{"compound": "alpha-quartz SiO2", "space_group": "P3221", "system": "Mg_{Si}–Cu_{i}", "method": "HSE06", "remark": "Mg_Si–Cu_i(0) can rearrange into a lower defect; Mg_Si–Cu_i can rearrange into a lower defect", "binding energy (positive if they attract) (Mg_Si(-1) + Cu_i(+1) → Mg_Si–Cu_i(0)) [eV]": 3.90}
{"compound": "Ca4Bi2O", "space_group": "I4/mmm", "system": "(001) surface, ending in Ca over Bi, from the bulk band edges", "method": "r2SCAN+rVV10", "ionization energy [eV]": 3.92}
{"compound": "NbIrGe(210) slab", "space_group": "Pnma", "system": "Ge termination above Nb", "method": "r2SCAN", "outer atoms move out from slab middle (Ge) [Å]": 0.04}
{"compound": "BaCoP2O7(001) slab", "space_group": "P-1", "system": "BaO termination above PO2, from the bulk band edges", "method": "r2SCAN+U", "electron affinity [eV]": 1.97}
{"compound": "BiSb3Te6", "space_group": "R-3m", "system": "(0001) surface, ending in 4 Te over BiSb3, from the bulk band edges", "method": "HSE06", "electron affinity [eV]": 4.34}
{"compound": "C5A3 (Ca5Al6O14)", "system": "(010) surface, 2 O (out of CaO2) termination above a half-occupied layer of Al2O2, Ca (out of CaO2) and 2 O", "method": "r2SCAN", "calculated gap at face [eV]": 3.01}
{"compound": "diamond-cubic Ge", "space_group": "Fd-3m", "system": "N on Ge's site next to interstitial O", "method": "HSE06", "remark": "shallow levels aren't counted", "highest stable charge [e]": 1, "lowest stable charge [e]": -1}
{"compound": "Cu2Ga2TeS3", "space_group": "C2", "system": "S vacancy, site 4c at 0.25 0.28 0.75, in the growth that favours it most", "method": "r2SCAN with HSE06 band edges", "remark": "further charges may be stable", "formation energy with Fermi level in mid gap [eV]": 1.54}
{"compound": "Sc4NiPt2Zn", "space_group": "R-3m", "system": "(0001) surface, ending in half a plane of Zn over Sc", "method": "r2SCAN", "work function [eV]": 3.35}
{"compound": "Be2Ge2As3P", "space_group": "C2", "system": "Vac_{Ge}", "method": "r2SCAN with HSE06 band edges", "remark": "further charges may be stable", "transition level above valence band (+1/0) [eV]": 0.17, "transition level below conduction band (+1/0) [eV]": 1.16}
{"compound": "TlYTe2(10-14) slab", "space_group": "R-3m", "system": "Te termination above TlY, from the bulk band edges", "method": "r2SCAN+rVV10", "ionization energy [eV]": 4.05}
{"compound": "CaGe2O5", "space_group": "Pbam", "system": "Co on Ge's site, site 4e at 0 0 0.25", "method": "r2SCAN with HSE06 band edges", "unpaired electrons (charge +1)": 2, "unpaired electrons (charge 0)": 1, "unpaired electrons (charge -1)": 0.00, "unpaired electrons (charge -2)": 3}